First-principles data

GaPd3Ba2 in Cmcm by r²SCAN → formation energy per atom -0.60 eV per atom